hybrid DFT (HSE06) run on substitutional C on the O site plus added F near the a-SiO2/a-InGaZnO4 heterointerface (interface model 2), 2.0 Å into the amorphous InGaZnO4 from interface 1 (remark: one site in one model; includes a wider rearrangement of the stack; an unsure charge correction; not checked against measurements) finished: binding energy of F relative to interstitial F at 7.0 Å into the amorphous InGaZnO4, positive for bound, E_F at the a-InGaZnO4 VBM = -2.78 eV, binding energy (positive if bound) relative to interstitial F 7.0 Å into the amorphous InGaZnO4, Fermi level at mid-gap of amorphous InGaZnO4 = 0.30 eV, E_b (positive if bound) vs. interstitial F 7.0 Å into amorphous InGaZnO4, E_F at the conduction band minimum of amorphous InGaZnO4 = 0.30 eV